First-principles data

gaseous MoCl5; ωB97M-V//PBE0-D3(BJ); spin multiplicity 2S+1 of the electronic ground state: 2
gaseous MoF4Cl⁻, anion of: chlorotetrafluoromolybdenum; ωB97M-V//ωB97X-D3(BJ); lowest-energy spin multiplicity: 3
gaseous TaHF3⁻, anion of: trifluorohydridotantalum; ωB97M-V//ωB97X-D3(BJ); lowest-energy spin multiplicity: 1
gaseous P(OMe)⁺, cation of: methoxophosphorus; ωB97M-V//ωB97X-D3(BJ); lowest-energy spin multiplicity: 2